ScSbO<sub>4</sub> in Cmmm, no. 65 (temperature: 300) was studied in Boltzmann equation in r2SCAN, where its directionally averaged lattice thermal conductivity κ<sub>L</sub> at 300 K from the r2SCAN phonon BTE equals 34.33 W/mK, its lowest directional κ<sub>L</sub> at 300 K (r2SCAN, phonon BTE) equals 20.08 W/mK, its highest-to-lowest directional ratio of lattice thermal conductivity κ<sub>l</sub> at 300 K obtained by solving the BTE with r2SCAN force constants equals 2.61, its r2SCAN BTE mode-averaged phonon linewidth normalized by frequency at 300 K equals 0.90 % and its proportion of κ<sub>L</sub> due to wave-like phonon tunnelling at 300 K (Boltzmann equation, r2SCAN) equals 1.00 %.
Within DFT-r2SCAN, the (010) surface of MgSiN2 in Pmc21 is found to have a specific surface energy of 1.60 J/m2.